According to HSE06 ΔSCF on r2SCAN geometries, a vacancy of O next to interstitial H in Cu2O [Pn-3m] (charge -1, atom: Cu with 1 H at 1.71 Å, 1 O at 2.00 Å and 3 Cu at 2.38 to 2.49 Å, 1.4 Å from the defect) (remark: such values missed their lab check, which had only other elements) has a Cu 2p binding energy shift with respect to the pristine bulk of -0.91 eV.